Computed values

According to LAK on r2SCAN geometries, an O atom (bonded to 2 In and 1 Ga; 3.33 Å from the defect) at interstitial H (charge -1; as H on metal; nearest metals Zn at 1.6 Å, Zn at 1.7 Å, In at 3.2 Å, In at 3.2 Å and Ga at 3.3 Å) in amorphous InGaZnO4 (a-InGaZnO4) (remark: such values missed their lab check; a learned potential made the glass; usually not the lowest form at this charge) has a quadrupole coupling C_Q of ¹⁷O of 4.14 MHz.